DFT-r2SCAN predicts that ScPt2Ga (P63/mmc) has a bulk modulus B of 165 GPa.
DFT-r2SCAN gives Ca2LaS3 (Immm) a bulk modulus B of 68 GPa.
DFT-r2SCAN gives SrAg2SiSe2S2 (C2) a bulk modulus B of 45 GPa.
DFT-r2SCAN gives Y2GaSn (Amm2) a bulk modulus B of 72 GPa.
r²SCAN+rVV10 predicts that ZnC8O4F4·4H2O (P-1) has a bulk modulus B of 30 GPa.
DFT-r2SCAN gives Cu2ZrSe2S (C2/m) a bulk modulus B of 55 GPa.
DFT-r2SCAN predicts that Mg2Pt2Sn (Immm) has a bulk modulus B of 108 GPa.
DFT-r2SCAN gives TbAl4 (Imma) a bulk modulus B of 83 GPa.
DFT-r2SCAN gives LaNiCu2 (P-1) a bulk modulus B of 92 GPa.
DFT-r2SCAN predicts that BaMg2Si2O7 (C2/c) has a bulk modulus B of 69 GPa.
DFT-r2SCAN gives ordered Ba0.75Sr0.25Mg (P4/mmm) a bulk modulus B of 17 GPa.
DFT-r2SCAN gives Na2ZnSi2O6 (Fdd2) a bulk modulus B of 62 GPa.
DFT-r2SCAN gives Ca2NiZn2 (C2/m) a bulk modulus B of 46 GPa.
DFT-r2SCAN predicts that CaSc2Ag3 (P4/mmm) has a bulk modulus B of 67 GPa.
DFT-r2SCAN gives PdCuAg (Cmcm) a bulk modulus B of 142 GPa.
In the lab, ZnCr2O4 (Fd-3m) shows a bulk modulus of 183.1 GPa (spinel). r²SCAN+U predicts that zincochromite (ZnCr2O4) has a bulk modulus B of 199 GPa.
DFT-r2SCAN predicts that Nb5Zn (P4/mmm) has a bulk modulus B of 168 GPa.
DFT-r2SCAN gives La2Ni4GeP3 (P4mm) a bulk modulus B of 107 GPa.
DFT-r2SCAN gives MnIr3 (P63/mmc) a bulk modulus B of 281 GPa.
r²SCAN+U predicts that Li2NiGe3O8 (P4332) has a bulk modulus B of 148 GPa.
r²SCAN+U predicts that Ti3NbO8 (P2/m) has a bulk modulus B of 217 GPa.
DFT-r2SCAN predicts that Ti3MoGa2 (P4/mmm) has a bulk modulus B of 139 GPa.
DFT-r2SCAN gives V4CrMn5 (P4/mmm) a bulk modulus B of 92 GPa.
DFT-r2SCAN gives Tm2Cu2In (P4/mbm) a bulk modulus B of 83 GPa.